Simulation summary

PBE run on L10 NiPt (110) (space group No. 123), 3.8-Å-thick slab finished: mean distance to the nearest neighbour = 2.550 Å, distance between the film's outermost nuclei = 1.878 Å, shortest distance between two atoms = 2.550 Å
r2SCAN run on C14 Laves phase Mg2Cu3Si (10-10), 12.9-Å-thick slab finished: mean distance to the nearest neighbour = 2.534 Å, distance between the film's outermost nuclei = 11.52 Å, shortest distance between two atoms = 2.354 Å
PBE run on Zr2CN (110) (space group No. 123), 9.3-Å-thick slab finished: mean distance to the nearest neighbour = 2.238 Å, distance between the film's outermost nuclei = 7.064 Å, shortest distance between two atoms = 2.138 Å
PBE run on Zn3SiGe2Cl18, nanosheet finished: mean distance to the nearest neighbour = 2.325 Å, height between the outermost atoms = 2.741 Å, lattice constant a = 10.68 Å, mean distance from Ge to its 6 nearest neighbours = 2.336 Å, mean distance from Si to its 6 nearest neighbours = 2.240 Å
PBE run on θ-Al2Cu (100), 15.2-Å-thick slab finished: mean distance to the nearest neighbour = 2.512 Å, distance between the film's outermost nuclei = 13.66 Å
PBEsol run on Zn2SeTe (11-20) (space group No. 156), 6.2-Å-thick slab finished: mean distance to the nearest neighbour = 2.443 Å, distance between the film's outermost nuclei = 4.661 Å, shortest distance between two atoms = 2.371 Å
LDA run on MgCdZn2O4 (11-20) (space group No. 156), 4.9-Å-thick slab finished: mean distance to the nearest neighbour = 1.911 Å, distance between the film's outermost nuclei = 3.659 Å, shortest distance between two atoms = 1.834 Å
PBE run on β-molybdenum disilicide (0001), 6.6-Å-thick slab finished: mean distance to the nearest neighbour = 2.526 Å, distance between the film's outermost nuclei = 4.478 Å, shortest distance between two atoms = 2.467 Å
PBE run on indium bismuthide (100) (space group No. 129), 7.4-Å-thick slab finished: mean distance to the nearest neighbour = 3.236 Å, distance between the film's outermost nuclei = 4.913 Å, shortest distance between two atoms = 3.169 Å
PBEsol run on Mo3WTe8, nanosheet finished: mean distance to the nearest neighbour = 2.705 Å, height between the outermost atoms = 3.610 Å, lattice constant a = 6.986 Å, mean distance from Mo to its 6 nearest neighbours = 2.705 Å, mean distance from W to its 6 nearest neighbours = 2.709 Å
LDA run on ruthenium aluminide (001) (space group No. 198), 4.8-Å-thick slab finished: mean distance to the nearest neighbour = 2.446 Å, distance between the film's outermost nuclei = 3.220 Å, shortest distance between two atoms = 2.446 Å
PBE run on WMoSi4, film with its surfaces parallel to the (010) planes, ~8 Å slab cut parallel to {001} of the tetragonal parent structure, with As occupying the outermost Si sites finished: mean distance to the nearest neighbour = 2.636 Å, height between the outermost atoms = 6.840 Å, distance from a replaced site to the nearest atom of the rest of the film = 2.719 Å
PBEsol run on Ti2IrCo2Al (space group Amm2), (010) surface, 7.5 Å film finished: mean distance to the nearest neighbour = 2.424 Å, distance between the film's outermost nuclei = 6.118 Å, shortest distance between two atoms = 2.341 Å
PBEsol run on Au3Cu (110) (space group No. 123), 8.1-Å-thick slab finished: mean distance to the nearest neighbour = 2.680 Å, distance between the film's outermost nuclei = 6.031 Å, shortest distance between two atoms = 2.601 Å
PBEsol run on Ga4AlP4As (space group R3m), (11-20) surface, 7.8 Å film finished: mean distance to the nearest neighbour = 2.343 Å, distance between the film's outermost nuclei = 6.601 Å, shortest distance between two atoms = 2.318 Å
r2SCAN run on LaSO (110) (space group No. 64), 13.4-Å-thick slab finished: mean distance to the nearest neighbour = 2.234 Å, distance between the film's outermost nuclei = 12.69 Å, shortest distance between two atoms = 2.097 Å
PBE run on dinickel silicide (110) (space group No. 225), 16.9-Å-thick slab finished: mean distance to the nearest neighbour = 2.283 Å, distance between the film's outermost nuclei = 15.09 Å, shortest distance between two atoms = 2.254 Å
PBEsol run on CrFeSb2 (10-10) (space group No. 164), 13.6-Å-thick slab finished: mean distance to the nearest neighbour = 2.564 Å, distance between the film's outermost nuclei = 12.47 Å, shortest distance between two atoms = 2.530 Å
PBEsol run on CaNi2P2 (100) (space group No. 139), 5.8-Å-thick slab finished: mean distance to the nearest neighbour = 2.337 Å, distance between the film's outermost nuclei = 4.081 Å, shortest distance between two atoms = 2.176 Å
PBEsol run on C54-titanium disilicide (001), 4.3-Å-thick slab finished: mean distance to the nearest neighbour = 2.467 Å, distance between the film's outermost nuclei = 2.200 Å, shortest distance between two atoms = 2.439 Å
PBE run on ε-tantalum nitride (10-10) (space group No. 189), 16.6-Å-thick slab finished: mean distance to the nearest neighbour = 2.093 Å, distance between the film's outermost nuclei = 14.74 Å, shortest distance between two atoms = 2.050 Å
PBEsol run on GaAl (space group Cmmm), (100) surface, 10.1 Å film finished: mean distance to the nearest neighbour = 2.863 Å, distance between the film's outermost nuclei = 8.348 Å, shortest distance between two atoms = 2.820 Å
PBE run on rutile VO2 (space group P42/mnm), (001) surface, 4.3 Å film finished: mean distance to the nearest neighbour = 1.809 Å, distance between the film's outermost nuclei = 2.757 Å, shortest distance between two atoms = 1.797 Å
PBE run on TaNbN2 (100) (space group No. 38), 4.4-Å-thick slab finished: mean distance to the nearest neighbour = 2.107 Å, distance between the film's outermost nuclei = 2.816 Å, shortest distance between two atoms = 2.046 Å
LDA run on InGaTe2 (11-20) (space group No. 166), 4.2-Å-thick slab finished: mean distance to the nearest neighbour = 2.764 Å, distance between the film's outermost nuclei = 2.573 Å, shortest distance between two atoms = 2.646 Å
LDA run on BeGeAs2 (11-20) (space group No. 160), 3.8-Å-thick slab finished: mean distance to the nearest neighbour = 2.226 Å, distance between the film's outermost nuclei = 2.386 Å, shortest distance between two atoms = 2.165 Å
PBEsol run on ZnSnSb2 (space group P-4m2), (001) surface, 14.1 Å film finished: mean distance to the nearest neighbour = 2.866 Å, distance between the film's outermost nuclei = 13.43 Å, shortest distance between two atoms = 2.825 Å
PBE run on O3-sodium cobalt oxide (11-20) (space group No. 166), 7.3-Å-thick slab finished: mean distance to the nearest neighbour = 2.000 Å, distance between the film's outermost nuclei = 6.521 Å, shortest distance between two atoms = 1.849 Å
PBE+D3(BJ) run on ZrSeTe (space group P3m1), sheet, 1 layer finished: mean distance to the nearest neighbour = 2.754 Å, height between the outermost atoms = 3.402 Å, lattice constant a = 3.830 Å
PBE run on MgZrN2 (10-10) (space group No. 166), 4.7-Å-thick slab finished: mean distance to the nearest neighbour = 2.052 Å, distance between the film's outermost nuclei = 5.012 Å, shortest distance between two atoms = 1.994 Å
PBEsol run on ZrTi4N5 (space group I4/m), (001) surface, 6.5 Å film finished: mean distance to the nearest neighbour = 2.050 Å, distance between the film's outermost nuclei = 4.509 Å, shortest distance between two atoms = 1.990 Å
PBEsol run on Cd2SnO4 (space group Pbam), (010) surface, 14.9 Å film finished: mean distance to the nearest neighbour = 2.106 Å, distance between the film's outermost nuclei = 13.58 Å, shortest distance between two atoms = 2.043 Å